Calculations on Se1 Si1 Zn1 (P3m1, No. 156) (at 1 GPa) with hybrid DFT (HSE06) yield a DOS within ~0.2 eV of EF of 0.249 states/eV per atom and an average Fermi velocity of 10.06 10⁵ m/s. Calculations on Ag2 Fe6 Pd1 Pt1 (P4mm, No. 99) with DFT (r2SCAN) yield a DOS within ~0.2 eV of EF of 0.660 states/eV per atom, a spin polarisation of the electronic states near the Fermi level of -60.70 % and a maximum local spin moment of 3.228 μ_B. With GFN1-xTB (tight binding), we obtain for B3 Ga1 N3 P1 (Amm2, No. 38) (remark: doubtful: it relaxed to a cell whose proportions differ from the given one's by over 8%) a DOS within ~0.2 eV of EF of 0.282 states/eV per atom. Calculations on Al1 Au2 Zr1 (Fm-3m, No. 225) with LDA (VWN)+SOC yield a DOS within ~0.2 eV of EF of 0.357 states/eV per atom. With r2SCAN+rVV10, we obtain for IrAg7 (Fm-3m) a DOS within ~0.2 eV of EF of 0.366 states/eV per atom. Calculations on Rh1 Ru1 Ti4 (P4/mmm, No. 123) with OFR2 yield a DOS within ~0.2 eV of EF of 0.744 states/eV per atom. Calculations on Pd3 Si4 (C2/m, No. 12) (+2% biaxial strain in the (001) plane, other dimensions held) with DFT-PBEsol yield a DOS within ~0.2 eV of EF of 0.334 states/eV per atom and a mean biaxial stress (tension positive) of 5.837 GPa. Calculations on Ga2 Pb1 Pt2 (P63/mmc, No. 194) (on the lattice of Pt2PbSi2) with DFT-PBEsol yield a DOS within ~0.2 eV of EF of 0.343 states/eV per atom. Calculations on Mo2 Pt1 Se3 Te3 (R3, No. 146) with r2SCAN+rVV10 yield a DOS within ~0.2 eV of EF of 0.697 states/eV per atom. Calculations on Sb1 Sc2 Se1 (R-3m, No. 166) with GAM yield a DOS within ~0.2 eV of EF of 0.508 states/eV per atom and an average Fermi velocity of 4.637 10⁵ m/s. Calculations on CsCl-type IrAl with SCAN yield a DOS within ~0.2 eV of EF of 0.239 states/eV per atom. With DFT-PBEsol, we obtain for Ni2 O5 Sr3 (Cmmm, No. 65) a DOS within ~0.2 eV of EF of 0.584 states/eV per atom, a spin polarisation of the electronic states near the Fermi level of -54.51 % and a maximum local spin moment of 0.294 μ_B. With DFT-PBEsol, we obtain for VC (Cmcm) (on the lattice of VB) a DOS within ~0.2 eV of EF of 0.760 states/eV per atom and an average Fermi velocity of 3.695 10⁵ m/s. With DFT-PBEsol, we obtain for As1 K1 Te3 (Immm, No. 71) a DOS within ~0.2 eV of EF of 0.443 states/eV per atom. With WC, we obtain for Au2 Cu3 Pd3 (Cmmm, No. 65) (+2% biaxial strain in the (001) plane) a DOS within ~0.2 eV of EF of 0.460 states/eV per atom, an energy relative to the unstrained structure of 4.296 meV atom⁻¹ and a mean biaxial stress (tension positive) of 2.046 GPa. With SOGGA, we obtain for ordered Mn3Si1.5Ge0.5 (R3m, No. 160) a DOS within ~0.2 eV of EF of 0.930 states/eV per atom, a spin polarisation of the electronic states near the Fermi level of 64.57 % and a maximum local spin moment of 1.020 μ_B.